According to HSE06 on r2SCAN geometries, a Zn atom (bonded to 4 O; 3.94 Å from the defect) at an O vacancy (charge 0; the missing O was bonded to 1 Ga and 3 Zn; nearest metals Zn at 1.4 Å, Zn at 1.8 Å, Zn at 1.9 Å, Ga at 3.0 Å and Zn at 3.4 Å) in a-Ga-Zn-O (cation ratio Ga:Zn = 1:5) (remark: such values missed their lab check; a learned potential made the glass; includes a lasting rearrangement of the glass) has a C_Q(⁶⁷Zn) of 19.0 MHz.

At the LAK on r2SCAN geometries level, a Zn atom (with a share of the trapped electrons; neighbours O at 2.05, 2.14 and 2.26 Å; nearest metal Zn at 2.42 Å; 4.21 Å from the defect) at an O vacancy holding one H (charge -1; as H on metal; the missing O was bonded to 1 Ga and 2 Zn; nearest metals Ga at 1.7 Å, Zn at 2.0 Å, Zn at 2.3 Å, Zn at 2.8 Å and Ga at 3.6 Å) in a-Ga-Zn-O (cation ratio Ga:Zn = 1:1) (remark: such values missed their lab check; a learned potential made the glass; it may ionize in a larger cell; metals trap two of the electrons) shows a C_Q(⁶⁷Zn) of 26.6 MHz and a quadrupolar asymmetry parameter ηQ of 0.72.

At the DFT (r2SCAN) level, a Zn atom (bonded to 4 O; to 3 O without the defect; 3.90 Å from the defect) at an O vacancy holding one H (charge +1; as H on metal; the missing O was bonded to 1 In and 3 Zn; nearest metals In at 2.0 Å, Zn at 2.1 Å, Zn at 2.3 Å, Zn at 3.1 Å and Zn at 3.2 Å) in a-In-Zn-O (cation ratio In:Zn = 1:5) (remark: such values missed their lab check; a learned potential made the glass) shows a C_Q(⁶⁷Zn) of 31.9 MHz and a quadrupolar asymmetry parameter ηQ of 0.59.

At the LAK on r2SCAN geometries level, a Zn atom (with a share of the trapped electrons; neighbours O at 1.93 and 1.97 Å; nearest metal Zn at 2.37 Å; 1.53 Å from the defect) at an O vacancy with one H 3.2 Å away (charge -1; as H on metal; the missing O was bonded to 4 Zn; the metals nearest to the vacant site are Zn at 1.5 Å, Zn at 1.6 Å, Zn at 2.0 Å, Zn at 2.7 Å and Zn at 3.2 Å) in a-In-Zn-O (cation ratio In:Zn = 1:3) (remark: such values missed their lab check; a learned potential made the glass; it may ionize in a larger cell; metals trap two of the electrons, and in HSE06 such forms are almost never as stable as charge +1) shows a C_Q(⁶⁷Zn) of 45.5 MHz and a quadrupolar asymmetry parameter ηQ of 0.21.

According to DFT (r2SCAN), a Zn atom (bonded to 4 O; to 5 O without the defect; 2.47 Å from the defect) at an O vacancy (charge 0; the missing O was bonded to 2 Ga and 2 Zn; nearest metals Ga at 1.5 Å, Ga at 1.6 Å, Zn at 2.5 Å, Zn at 2.8 Å and Zn at 3.3 Å) in amorphous In-Ga-Zn oxide (In:Ga:Zn = 1:1:4) (remark: such values missed their lab check; a learned potential made the glass; includes a lasting rearrangement of the glass) has a C_Q(⁶⁷Zn) of -14.5 MHz and a quadrupolar asymmetry parameter ηQ of 0.59.

According to LAK on r2SCAN geometries, a Zn atom (bonded to 3 O; to 4 O without the defect; 3.34 Å from the defect) at an O vacancy holding one H (charge +1; as H on metal; the missing O was bonded to 1 Ga and 3 Zn; nearest metals Zn at 1.7 Å, Zn at 2.3 Å, Zn at 2.5 Å, Zn at 2.6 Å and Ga at 3.3 Å) in a-Ga-Zn-O (cation ratio Ga:Zn = 1:2) (remark: such values missed their lab check; a learned potential made the glass; includes a lasting rearrangement of the glass) has a C_Q(⁶⁷Zn) of 57.7 MHz.

At the r2SCAN with semicore states level, a Zn atom (bonded to 4 O at 1.91 to 2.02 Å) (the highest in coupling of 3 such) in amorphous indium gallium zinc oxide with an atomic ratio of In:Ga:Zn = 2:1:2 (defect-free, quenched sample 6) (remark: such values missed their lab check; a learned potential made the glass) shows a C_Q(⁶⁷Zn) of 17.3 MHz.

According to r2SCAN with semicore states, a Zn atom (bonded to 5 O at 1.95 to 2.43 Å) in amorphous indium gallium zinc oxide with an atomic ratio of In:Ga:Zn = 2:1:3 (defect-free, quenched sample 7) (remark: such values missed their lab check; a learned potential made the glass) has a C_Q(⁶⁷Zn) of -30.9 MHz.

At the LAK on r2SCAN geometries level, a Zn atom (bonded to 5 O; 2.36 Å from the defect) at interstitial H (charge -1; as a hydroxyl; nearest metals Zn at 2.1 Å, Zn at 2.4 Å, In at 2.7 Å, In at 2.8 Å and In at 2.9 Å) in a-In-Zn-O (cation ratio In:Zn = 2:1) (remark: such values missed their lab check; a learned potential made the glass; it may ionize in a larger cell; metals trap two of the electrons, and in HSE06 such forms are almost never as stable as charge +1) shows a C_Q(⁶⁷Zn) of 20.5 MHz.

At the LAK on r2SCAN geometries level, a Zn atom (bonded to 4 O; to 5 O without the defect; 3.29 Å from the defect) at interstitial H (charge +1; as a hydroxyl; nearest metals Ga at 2.3 Å, Zn at 2.3 Å, Zn at 2.7 Å, Ga at 2.8 Å and In at 3.0 Å) in amorphous InGaZnO4 of low density (5.53 g/cm³) (remark: such values missed their lab check; a learned potential made the glass) shows a C_Q(⁶⁷Zn) of 24.0 MHz.

According to r2SCAN with semicore states, a Zn atom (bonded to 5 O at 2.02 to 2.20 Å) in amorphous In-Zn oxide (In:Zn = 1:1) (defect-free, quenched sample 6) (remark: such values missed their lab check; a learned potential made the glass) has a C_Q(⁶⁷Zn) of 25.5 MHz.

According to HSE06 on r2SCAN geometries, a Zn atom (bonded to 4 O; 3.89 Å from the defect) at an O vacancy holding one H (charge -1; as H on metal; the missing O was bonded to 2 Ga and 1 Zn; nearest metals Ga at 1.6 Å, Zn at 1.8 Å, Ga at 3.1 Å, Zn at 3.4 Å and Ga at 3.5 Å) in a-Ga-Zn-O (cation ratio Ga:Zn = 2:1) (remark: such values missed their lab check; a learned potential made the glass; metals trap two of the electrons) has a C_Q(⁶⁷Zn) of 16.8 MHz.

According to LAK on r2SCAN geometries, a Zn atom (neighbours O at 1.97, 2.04, 2.09 and 2.25 Å; H at 1.73 Å; nearest metal Zn at 3.16 Å; 1.73 Å from the defect) at interstitial H (charge -1; as H on metal; nearest metals Zn at 1.7 Å, In at 2.0 Å, Ga at 3.0 Å, In at 3.3 Å and Zn at 3.4 Å) in amorphous indium gallium zinc oxide with an atomic ratio of In:Ga:Zn = 3:2:1 (remark: such values missed their lab check; a learned potential made the glass; usually not the lowest form at this charge; includes a lasting rearrangement of the glass; the sign means little, as η is near 1) has a C_Q(⁶⁷Zn) of 7.3 MHz and a quadrupolar asymmetry parameter ηQ of 0.97.

At the LAK on r2SCAN geometries level, a Zn atom (with a share of the trapped electrons; neighbours O at 1.94 and 1.98 Å; nearest metal Ga at 2.43 Å; 1.22 Å from the defect) at an O vacancy with one H 3.9 Å away (charge -1; as H on metal; the missing O was bonded to 2 Ga and 1 Zn; the metals nearest to the vacant site are Zn at 1.2 Å, Ga at 1.8 Å, Ga at 2.2 Å, Zn at 3.1 Å and Zn at 3.6 Å) in amorphous indium gallium zinc oxide with an atomic ratio of In:Ga:Zn = 1:3:2 (remark: such values missed their lab check; a learned potential made the glass; metals trap two of the electrons, and in HSE06 such forms are almost never as stable as charge +1; includes a lasting rearrangement of the glass) shows a C_Q(⁶⁷Zn) of 45.7 MHz and a quadrupolar asymmetry parameter ηQ of 0.25.

At the LAK on r2SCAN geometries level, a Zn atom (bonded to 4 O; 2.35 Å from the defect) at interstitial H (charge -1; as a hydroxyl; nearest metals Zn at 2.3 Å, Zn at 2.4 Å, Zn at 2.5 Å, In at 2.9 Å and Zn at 2.9 Å) in amorphous indium gallium zinc oxide with an atomic ratio of In:Ga:Zn = 5:1:6 (remark: such values missed their lab check; a learned potential made the glass; it may ionize in a larger cell; metals trap two of the electrons, and in HSE06 such forms are almost never as stable as charge +1; includes a lasting rearrangement of the glass) shows a C_Q(⁶⁷Zn) of 29.5 MHz.

According to LAK on r2SCAN geometries, a Zn atom (bonded to 4 O; to 5 O without the defect; 2.52 Å from the defect) at an O vacancy (charge +2; the missing O was bonded to 2 Ga and 1 Zn; nearest metals Ga at 2.0 Å, Zn at 2.5 Å, Zn at 3.1 Å, Ga at 3.2 Å and Zn at 3.4 Å) in amorphous indium gallium zinc oxide with an atomic ratio of In:Ga:Zn = 1:3:6 (remark: such values missed their lab check; a learned potential made the glass; includes a lasting rearrangement of the glass; the sign means little, as η is near 1) has a C_Q(⁶⁷Zn) of -18.2 MHz.

According to DFT (r2SCAN), a Zn atom (bonded to 3 O and 1 H; to 4 O without the defect; 1.77 Å from the defect) at an O vacancy with one H 2.9 Å away (charge -1; as H on metal; the missing O was bonded to 4 Zn; the metals nearest to the vacant site are Zn at 1.5 Å, Zn at 1.6 Å, Zn at 1.8 Å, Zn at 2.3 Å and Zn at 3.2 Å) in amorphous In-Zn oxide (In:Zn = 1:2) (remark: such values missed their lab check; a learned potential made the glass; it may ionize in a larger cell; metals trap two of the electrons, and in HSE06 such forms are almost never as stable as charge +1) has a C_Q(⁶⁷Zn) of 11.8 MHz and a quadrupolar asymmetry parameter ηQ of 0.32.

At the DFT (r2SCAN) level, a Zn atom (bonded to 4 O; 3.30 Å from the defect) at an O vacancy (charge +2; the missing O was bonded to 2 Ga and 1 Zn; nearest metals Zn at 2.2 Å, Ga at 2.4 Å, Ga at 2.9 Å, Zn at 3.3 Å and Ga at 3.3 Å) in amorphous Ga-Zn oxide (Ga:Zn = 5:1) (remark: such values missed their lab check; a learned potential made the glass; includes a lasting rearrangement of the glass) shows a C_Q(⁶⁷Zn) of 34.0 MHz and a quadrupolar asymmetry parameter ηQ of 0.60.

According to DFT (r2SCAN), a Zn atom (bonded to 4 O; 2.92 Å from the defect) at an O vacancy (charge +2; the missing O was bonded to 1 In, 2 Ga and 1 Zn; nearest metals In at 1.9 Å, Ga at 2.2 Å, Zn at 2.2 Å, Ga at 2.3 Å and Zn at 2.9 Å) in amorphous indium gallium zinc oxide with an atomic ratio of In:Ga:Zn = 2:1:1 (remark: such values missed their lab check; a learned potential made the glass) has a C_Q(⁶⁷Zn) of 22.9 MHz and a quadrupolar asymmetry parameter ηQ of 0.60.

At the LAK on r2SCAN geometries level, a Zn atom (bonded to 4 O; 3.94 Å from the defect) at an O vacancy holding one H (charge +1; as H on metal; the missing O was bonded to 1 In, 1 Ga and 1 Zn; nearest metals Ga at 1.7 Å, Zn at 1.8 Å, In at 2.3 Å, Zn at 3.4 Å and In at 3.5 Å) in amorphous indium gallium zinc oxide with an atomic ratio of In:Ga:Zn = 5:1:3 (remark: such values missed their lab check; a learned potential made the glass) shows a C_Q(⁶⁷Zn) of -22.3 MHz.

According to LAK on r2SCAN geometries, a Zn atom (bonded to 4 O at 1.92 to 2.01 Å) in amorphous indium gallium zinc oxide with an atomic ratio of In:Ga:Zn = 2:3:1 (defect-free, quenched sample 6) (remark: such values missed their lab check; a learned potential made the glass) has a C_Q(⁶⁷Zn) of -18.0 MHz.